First-principles data

Calculations on TiPdAu2 (space group #59) with EAM (force field) (remark: without LO-TO splitting) yield a highest Γ-point phonon frequency of 210 cm-1.

Calculations on Zn5SSe3Te (space group R3m) with Stillinger-Weber (force field) (remark: without LO-TO splitting) yield a highest Γ-point phonon frequency of 425 cm-1.

Calculations on HfZrSbAs (space group #187) with PET-OMat-S (machine-learned potential) (remark: without LO-TO splitting) yield a highest Γ-point phonon frequency of 249 cm-1.

Calculations on MgZr2As2 (space group #127) with PET-OMAD-S (machine-learned potential) (remark: without LO-TO splitting) yield a highest Γ-point phonon frequency of 269 cm-1.

With DFT-PBEsol, we obtain for Ca8Rh (space group #225) (remark: without LO-TO splitting) a highest Γ-point phonon frequency of 217 cm-1.

Calculations on Cd2HgSeTe2 (space group #8) with Stillinger-Weber (force field) (remark: without LO-TO splitting) yield a highest Γ-point phonon frequency of 233 cm-1.

With DFT-PBEsol, we obtain for YAgS2 (space group #156) (remark: without LO-TO splitting) a highest Γ-point phonon frequency of 321 cm-1.

With EAM (force field), we obtain for FeCo4Ni4 (space group I4/mmm) (remark: without LO-TO splitting) a highest Γ-point phonon frequency of 275 cm-1.

Calculations on Hf3Cu2Al7 (space group R-3m) with DFT-PBEsol (remark: without LO-TO splitting) yield a highest Γ-point phonon frequency of 514 cm-1.

With PET-OMat-S (machine-learned potential), we obtain for IrRh2Pt (space group #166) (remark: without LO-TO splitting) a highest Γ-point phonon frequency of 221 cm-1.

Calculations on Ti2Mo2Rh (space group #139) with DFT-PBEsol (remark: without LO-TO splitting) yield a highest Γ-point phonon frequency of 313 cm-1.

Calculations on IrNiSi (space group #129) with DFT-PBEsol (remark: without LO-TO splitting) yield a highest Γ-point phonon frequency of 452 cm-1.